When tetragonal AgIn2Bi (P4/mmm) is calculated with revTPSS (remark: doubtful), the density of states within about 0.2 eV of the Fermi level is 0.443 states/eV per atom and the mean Fermi velocity is 9.408 10⁵ m/s.

When cubic YPdBi (F-43m) (using the YNiBi cell parameters) is calculated with r2SCAN, the Poisson's ratio (Hill average) is 0.323, the longitudinal speed of sound in a polycrystal is 4.619 km/s, the transverse speed of sound in a polycrystal is 2.360 km/s and the elastic Debye temperature is 279.4 K.

We ran PET-MAD-S 1.6 (machine-learned potential) on hexagonal K5LiSe3 (P-62m) (remark: without LO-TO splitting) and found that its highest zone-center phonon is 390 cm-1.

When tetragonal SrAl2HfO6 (P4/mmm) is calculated with PBE (remark: doubtful), the hole mass (harmonic mean over directions) is 0.863 m_e.

We ran PBEsol on cubic AuGaAl (F-43m) and found that its density of states within about 0.2 eV of the Fermi level is 0.292 states/eV per atom, its mean Fermi velocity is 11.54 10⁵ m/s, its shear modulus (Hill average) is 29.86 GPa, its Young's modulus (Hill average) is 81.97 GPa, its elastic constant C11 is 132.6 GPa and its elastic constant C12 is 94.79 GPa.

When orthorhombic Sc3Al2N5 (Immm) is calculated with LDA (remark: doubtful), the electron effective mass is 0.33 m_e.

We ran HSEsol on orthorhombic SrPbTi2O6 (Pmm2) (+4.5% shear deformation between [001] and [100]) and found that its theoretical smallest direct gap is 3.592 eV.

When Ir2Cu3Al3 (P-6m2) is calculated with PET-OMAD-S (machine-learned potential), the bulk modulus is 162 GPa.

When monoclinic La2YLuO6 (Pm) is calculated with SevenNet-0 (machine-learned potential), the formation energy is -3.50 eV/atom.

We ran PBE on Ta3Ti2C5 (C2/m) and found that its volume is 10.8 Å³/atom.

When trigonal Sn2S3Se (P3m1) is calculated with HSE06@PBE, the theoretical band gap is 1.24 eV.

When TaNbAl6 (P4/mmm) (-1% biaxial strain in the (001) plane) is calculated with RPBE, the density of states within about 0.2 eV of the Fermi level is 0.128 states/eV per atom.

We ran LDA on trigonal NbW3S7Se (P3m1) and found that its density of states within about 0.4 eV of the Fermi level is 0.190 states/eV per atom.

We ran PBE on orthorhombic ScCrB4 (Pbam) and found that its volume is 9.0 Å³/atom.

When rhombohedral CuAuO2 (R-3m) is calculated with PBEsol (remark: doubtful: the run may have ended in a false, metastable or unconverged electronic or spin state), the density of states within about 0.2 eV of the Fermi level is 0.863 states/eV per atom, the mean Fermi velocity is 2.804 10⁵ m/s and the largest spin moment on one atom is 0.004 μB.

When KTiPI (R3m) is calculated with r2SCAN, the magnetic moment is 0.25 μB/atom.